DFT results

At the RPBE level, tetragonal Cu7Ga8Se16 (space group P-4) (remark: −0.90 eV on another face) shows a RPBE adsorption energy difference ΔE_H − ΔE_OH of -0.50 eV.